| Formula | Symmetry | System | Method | Remark | Result |
|---|---|---|---|---|---|
| θ-Al2O3 | - | H in an interstitial position next to a missing Al atom (H(i)–v(Al)), charge +1, spin 3/2, on the Al site with 4 O at a mean 1.77 Å, about Cs symmetry, nucleus: O with 3 Al at 1.80 to 1.94 Å, 4.76 Å from the atom with the most spin, mean of 2 alike | DFT-HSE06 | - | isotropic ¹⁷O HFCC -13.8 MHz; ¹⁷O anisotropic HFCC A_aniso (A∥ = A_iso + 2A_aniso) -25.8 MHz; e²qQ/h for ¹⁷O -6.51 MHz; EFG asymmetry (Vxx − Vyy)/Vzz 0.44; atomic spin population (Voronoi partitioning) 0.470 electrons; atomic s spin population ρs (PAW sphere) 0.009 electrons |
| monoclinic HfO2 | P21/c | S on O's site next to W on Hf's site, charge -1, spin 3/2, on the O site with 3 Hf at a mean 2.08 Å, about C1 symmetry, nucleus: O with 1 W at 2.08 Å and 3 Hf at 2.08 to 2.19 Å, 2.08 Å from the atom with the most spin | r²SCAN on HSE06 geometries | in a test radical the isotropic part was over 25% off the all-electron value | isotropic ¹⁷O HFCC -4.26 MHz; ¹⁷O anisotropic HFCC A_aniso (A∥ = A_iso + 2A_aniso) 1.71 MHz |
| monoclinic ZrO2 | - | N substituting for O next to Hf substituting for Zr (NO–HfZr), charge +2, spin 1/2, on the O site with 3 Zr at a mean 2.09 Å, about C1 symmetry, nucleus: O with 1 Hf at 2.06 Å and 2 Zr at 2.08 to 2.13 Å, 2.71 Å from the atom with the most spin | PBEsol on HSE06 geometries | - | isotropic ¹⁷O HFCC -7.69 MHz; ¹⁷O anisotropic HFCC A_aniso (A∥ = A_iso + 2A_aniso) -5.75 MHz; e²qQ/h for ¹⁷O -0.81 MHz; atomic spin population (Voronoi partitioning) 0.036 electrons |
| rutile (TiO2) | - | Ga substituting for Ti next to Al substituting for Ti (GaTi–AlTi), charge -1, spin 1/2, about C1 symmetry, nucleus: O with 2 Ti at 1.89 to 1.99 Å and 1 Al at 1.94 Å, 2.69 Å from the atom with the most spin, mean of 2 alike | PBEsol on HSE06 geometries | this charge is never the stable one | isotropic ¹⁷O HFCC -3.32 MHz; ¹⁷O anisotropic HFCC A_aniso (A∥ = A_iso + 2A_aniso) -6.08 MHz; atomic spin population (Voronoi partitioning) 0.038 electrons |
| ordered Hf0.5Zr0.5O2 | Pc, no. 7 | S substituting for O (SO), polar orthorhombic phase, Hf and Zr in alternate (001) planes, charge +3, spin 1/2, on the O site with 2 Hf and 1 Zr at a mean 2.11 Å, about C1 symmetry, nucleus: O with 1 S at 1.64 Å, 2 Hf at 2.22 to 2.31 Å and 1 Zr at 2.53 Å, 1.64 Å from the atom with the most spin | DFT-HSE06 | this charge is never the stable one | isotropic ¹⁷O HFCC -8.32 MHz; ¹⁷O anisotropic HFCC A_aniso (A∥ = A_iso + 2A_aniso) -9.87 MHz; e²qQ/h for ¹⁷O -9.87 MHz; EFG asymmetry (Vxx − Vyy)/Vzz 0.37; atomic spin population (Voronoi partitioning) 0.047 electrons; atomic s spin population ρs (PAW sphere) 0.001 electrons |